First-principles data

(1 1 0) UTi2O6 surface (space group C2/m, no. 12), t_film = 6.8 Å; DFT (PBEsol); largest atomic spin magnetic moment: 1.456 μ_B
Ta2MoCo (space group P4/mmm), (110) surface, 8.9 Å film; r2SCAN meta-GGA; mean density of states in a window of roughly ±0.2 eV centred on EF: 0.748 states/eV per atom
Hf2Si (space group P-62m, no. 189); r2SCAN+SOC; mean density of states in a window of roughly ±0.4 eV centred on EF: 0.483 states/eV per atom
InAl2P2Sb (space group I-4m2, no. 119); HSE06 hybrid DFT; theoretical direct gap Eg,dir: 1.634 eV
(0 1 0) Au7Ag5 surface (space group C2/m, no. 12), t_film = 4.3 Å; HSE06 hybrid DFT; mean density of states in a window of roughly ±0.2 eV centred on EF: 0.236 states/eV per atom
Mg3WN3 (space group Cmcm), O substituting for N (site 1 of 2), 16.7% O; r2SCAN meta-GGA; unit-cell edge length a: 8.221 Å; lattice constant b: 9.244 Å; c-axis lattice parameter: 4.331 Å; relative variation of the volume per atom: 2.450 %
(1 0 0) BaPtAuBi2 surface (space group P21/m, no. 11), t_film = 10.0 Å; r2SCAN+SOC (remark: doubtful: it includes the strain energy of another functional's geometry); surface energy: 0.5 J m⁻²
MgZn3S3Te (space group Pm, no. 6), neutral sulfur vacancy defect (site 3 of 3), supercell of 32 atoms; r2SCAN+D4; theoretical maximum gap around the Fermi energy: 1.410 eV; theoretical highest occupied to lowest unoccupied eigenvalue gap: 1.410 eV